Simulation summary

Task: estimate the r²SCAN+rVV10 result for perovskite SrZrO3 containing 1 Sr vacancy and 2 interstitial H per 8 formula units (unstressed, most stable arrangement identified, Pm space group, pseudo-cubic notation with a ≤ b ≤ c) (remark: not checked against measurements; includes local shifts around the defects).
Answer: mean polar displacement Δ_Zr along a 0.055 Å, average polar shift of Zr in the b direction 0.000 Å and mean polar displacement Δ_Zr along c 0.014 Å